Calculated properties

Compound	Symmetry	Method	Cell volume per atom [Å³/atom]
CsCuBr₂	#15	r²SCAN+rVV10	31.9